{"compound": "hexagonal Ba2F3Hf2P3", "space_group": "P-6m2", "method": "PET-MAD-S 1.6 (machine-learned potential)", "bulk modulus B_0 [GPa]": 19}
{"compound": "zinc blende GaSb", "space_group": "F-43m", "method": "DFT-PBE", "bulk modulus B_0 [GPa]": 44, "experiment": "bulk modulus = 56.5 GPa"}
{"compound": "trigonal SSnTe", "space_group": "P3m1", "system": "external pressure of 6 GPa", "method": "r2SCAN+rVV10", "density of electronic states g(E) within roughly 0.4 eV on either side of the Fermi level [states/eV per atom]": 0.326}
{"compound": "monoclinic Ge3NiPd3Pt2", "space_group": "Pm", "method": "MACE-MPA-0 (machine-learned potential)", "lowest zone-centre optic mode frequency (negative when imaginary) [1/cm]": 55.03}
{"compound": "rhombohedral AgNO3", "space_group": "R-3c", "system": "in the unit cell of NaNO3", "method": "DFT (LDA)", "bulk modulus B_0 [GPa]": 76, "experiment": "unstrained AgNO3 (Pbca): bulk modulus = 28.8 GPa"}
{"compound": "orthorhombic AsGa2In2N3", "space_group": "Pmm2", "system": "+0.5% biaxial strain parallel to (100)", "method": "GFN1-xTB (tight binding)", "energy relative to the unstrained structure [meV per atom]": 0.380, "mean biaxial stress (tension positive) [GPa]": 0.722}
{"compound": "monoclinic Ir2LiNaO4", "space_group": "P2/m", "method": "DFT-PBE", "remark": "doubtful", "conduction-band effective mass [m_e]": 1.14}
{"compound": "Rb4PtPdC4", "space_group": "P-3m1", "method": "PET-OMat-S (machine-learned potential)", "formation enthalpy [eV per atom]": -0.08}
{"compound": "orthorhombic IPPbSr", "space_group": "Pmm2", "method": "DFT (LDA)", "remark": "doubtful: it includes the strain energy of another functional's geometry", "formation enthalpy [eV per atom]": -0.67}
{"compound": "monoclinic Al4Mn3Si2", "space_group": "C2", "method": "DFT-PBE", "net magnetization [Bohr magnetons per atom]": 0.11}
{"compound": "cubic RuSi2", "space_group": "Fm-3m", "method": "DFT-PBE", "theoretical density [g/cm3]": 5.709, "nearest-neighbor distance averaged over all atoms [Å]": 2.458, "unit cell dimension a [Å]": 5.677, "⟨d⟩ from the Ru site to its 8 NNs [Å]": 2.458}
{"compound": "monoclinic AuCdPdPt", "space_group": "P2/m", "system": "+3% biaxial strain parallel to (001)", "method": "SCAN", "density of electronic states g(E) within roughly 0.2 eV on either side of the Fermi level [states/eV per atom]": 0.500, "avg. Fermi velocity v_F [10⁵ m/s]": 5.867}